Computed values

a fit to the RPA's screening (on r2SCAN's bands) predicts that LaAlN2 [Pna21] has an inverse screening length μ of 1.35 Å⁻¹.
a fit to the RPA's screening (on r2SCAN's bands) predicts that SiS2 [P4_2/nmc, tetragonal] has an inverse screening length μ of 1.29 Å⁻¹.
a fit to the RPA's screening (on r2SCAN's bands) predicts that Th3CO4 [R-3m, rhombohedral] has an inverse screening length μ of 1.41 Å⁻¹.
a fit to the RPA's screening (on r2SCAN's bands) predicts that chalcopyrite CdGeP2 [I-42d] has an inverse screening length μ of 1.22 Å⁻¹.